AgGeTaO5 (C2/c)
functional: DFT-PBEsol
electron effective mass m*: 0.43 mₑ

tetragonal HgZnPb2Bi4 (I-4)
functional: DFT-PBEsol
cell volume per atom: 37.3 A^3/atom